Q: What does band alignment (HSE06, as a correction to r2SCAN+rVV10) give for the (110) face of AlSb (aluminum antimonide) [F-43m, cubic] (against: CdTe)?
A: The E<sub>CBM</sub> − E<sub>CBM</sub>(CdTe) at the HSE06 level is 0.71 eV, the E<sub>v</sub>(CdTe) − E<sub>v</sub> at the HSE06 level is -0.57 eV and the lower of the HSE06 electron and hole injection barriers from CdTe is -0.57 eV.